Calculated properties

Calculations on an In atom (bonded to 5 O; 3.98 Å from the defect) at an O vacancy holding one H (charge -1; as H on metal; the missing O was bonded to 2 In, 1 Ga and 1 Zn; nearest metals In at 1.3 Å, In at 2.1 Å, Ga at 2.3 Å, Zn at 2.7 Å and Ga at 3.4 Å) in non-crystalline InGaZnO4 formed by cooling at 3 kelvin per picosecond with LAK on r2SCAN geometries (remark: such values missed their lab check, which had only other elements; a learned potential made the glass; metals trap two of the electrons, and in HSE06 such forms are almost never as stable as charge +1) yield a ¹¹⁵In quadrupolar coupling constant C_Q of 358 MHz.
With RPBE, we obtain for the bcc Mo(110)/N-terminated NaCl-type TiN(111) (11 atomic layers)/bcc Mo(110) stack (stacking listed from the bottom, 10:9:10 coincidence supercell, up to 0.9% strain, close-packed rows aligned) (remark: the same calculation in r2SCAN missed its lab check; an idealized interface) an interfacial adhesion energy of the top Mo on TiN of 3.84 J/m2.
With rev-vdW-DF2//r2SCAN+rVV10, we obtain for an atomic Cl adsorbate on dimer-reconstructed Si(100)-(2×1) carrying one H per dimer atom (areal density of adsorbates: 0.85 nm⁻²) (remark: not checked against measurements; a bond of the surface opens) an adsorption energy (negative if bound) of -2.01 eV and an energy of adsorption from half an isolated Cl2 molecule of -0.60 eV.
Calculations on rearranged F-containing amorphous SiO2 after replacement of 2.8 O/nm² with 2 F each (surface area of 1.45 nm² per cell) with HSE06//r2SCAN+rVV10 (remark: one patch of a glass that a learned potential made) yield an E_VBM − E_vac for the upper half of the slab of -10.37 eV and a conduction band minimum of the slab's upper half relative to vacuum of -1.94 eV.
Calculations on an O atom (bonded to 1 In and 3 Zn; 2.65 Å from the defect) at interstitial H (charge -1; as a hydroxyl; nearest metals Ga at 2.5 Å, Zn at 2.6 Å, Zn at 2.6 Å, In at 2.6 Å and Zn at 2.7 Å) in non-crystalline In–Ga–Zn oxide with [In]:[Ga]:[Zn] = 1:1:4 with HSE06 on r2SCAN geometries (remark: such values missed their lab check; a learned potential made the glass; it may ionize in a larger cell; metals trap two of the electrons, and in HSE06 such forms are almost never as stable as charge +1) yield a ¹⁷O C_Q of 2.04 MHz.
Calculations on the reaction PH3(g) + H* → PH2* + H2(g) (exchange with a surface group; the molecule's H atom bonds to the surface group's H atom, and the rest of the molecule stays on the surface) at a surface P atom on In0.5Ga0.5P(001)-2×2:H (a single H on every dimer, surface cell of 1.28 nm²) with HSE06-D3(BJ)//r2SCAN+rVV10 (remark: not checked against measurements; one random arrangement of the alloy) yield an activation energy from the adsorbed state of 1.80 eV, an apparent activation energy (TS relative to the separated reactants) of 1.32 eV, a reverse barrier from the adsorbed products of 0.87 eV and an overall energy barrier including desorption (largest rise from any state to a later one) of 1.80 eV.
With RPBE//r2SCAN+rVV10, we obtain for the reaction Hf(MeCp)2Me2 → HfC13H15* + H* + H* + CH3* (in which further bonds part too; Hf(MeCp)2Me2 = dimethylbis(methylcyclopentadienyl)hafnium) on clean W(110) (A = 1.13 nm² per cell) (remark: r2SCAN+rVV10 missed its lab check on barriers; a higher saddle may lie on the way; crowded by its periodic images; other bonds change too; the adsorbed molecule has a nearly broken bond) an activation barrier from the adsorbed state of 0.19 eV.
Calculations on an unsupported 4-cation-layer HfO2 (110) slab cleaved from the tetragonal P42/nmc phase (bare slab constrained to its own symmetry, lateral cell dimensions optimized, areas based on the original cut, indices in the 3.6 × 3.6 × 5.2 Å basis) with r2SCAN on r2SCAN+rVV10 geometries (remark: not checked against measurements) yield a total energy of the corresponding bulk phase relative to the bulk m-phase (P21/c) of 147.5 meV per cation.